Computed values

Calculations on a two-dimensional structure of Sc5SbSe9 with DFT (PBEsol) yield a formation energy from the elements of -1.4 eV/atom.

Calculations on CoNi2B3 (space group Cmcm) with MACE-MPA-0 (machine-learned potential) yield a formation energy from the elements of -0.3 eV/atom.

Calculations on a sheet of NaF2 with DFT (PBEsol) yield a formation energy from the elements of -1.6 eV/atom.

With DFT (PBE), we obtain for Mg2SnO3 (space group Immm) a formation energy from the elements of -1.9 eV/atom.

With MACE-MPA-0 (machine-learned potential), we obtain for InGaSe3 (space group P63/mmc, No. 194) a formation energy from the elements of -0.4 eV/atom.

With PET-OMat-S (machine-learned potential), we obtain for Sc5InAlN7 (space group Cm, No. 8) a formation energy from the elements of -1.5 eV/atom.

With DFT (PBEsol), we obtain for BaPbZr2O6 (space group P4/mmm, No. 123) a formation energy from the elements of -3.0 eV/atom.

With DFT-LDA, we obtain for RbCd4P3 (space group R-3m, No. 166) a formation energy from the elements of -0.2 eV/atom.

Calculations on YAl3Sb4 (space group Pmm2) with PET-MAD-S 1.6 (machine-learned potential) yield a formation energy from the elements of -0.2 eV/atom.

Calculations on WMo3Te8 (space group Imm2, No. 44) with DFT-LDA yield a formation energy from the elements of -0.2 eV/atom.

Calculations on Na2TaNbO6 (space group R3, No. 146) with SevenNet-0 (machine-learned potential) yield a formation energy from the elements of -2.6 eV/atom.

With LAK, we obtain for bulk Janus 3R-MoSSe (remark: doubtful: it includes the strain energy of another functional's geometry) a formation energy from the elements of -0.8 eV/atom.

With DFT (PBE), we obtain for Pt3PdSi4 (space group Pm, No. 6) (remark: doubtful: it includes the strain energy of another functional's geometry) a formation energy from the elements of -0.6 eV/atom.

With DFT (PBEsol), we obtain for HfNF (space group F-43m, No. 216) a formation energy from the elements of -2.5 eV/atom.

Calculations on VSnTe4 (space group P2/m, No. 10) with DFT (PBE) (remark: not the ground state; doubtful: it includes the strain energy of another functional's geometry) yield a formation energy from the elements of -0.2 eV/atom.

With DFT (PBE), we obtain for SnCdS2 (space group P4/mmm, No. 123) a formation energy from the elements of -0.5 eV/atom.